* Ta-Ru-Co-Al compound TaRuCoAl (space group Pmmm): MACE-MPA-0 (machine-learned potential) Voigt–Reuss–Hill shear modulus 95.85 GPa, E_VRH 254.3 GPa, Poisson's ratio νH in the Hill approximation 0.327, longitudinal sound speed in the polycrystalline material 5.818 km s⁻¹, aggregate shear-wave velocity VS 2.951 km s⁻¹, θD^el 409.8 K
* LaAg3Sb2 (lanthanum silver antimonide) (space group P-3m1): PBEsol (remark: without LO-TO splitting) highest phonon wavenumber at q = 0 (without LO–TO splitting) 152 cm⁻¹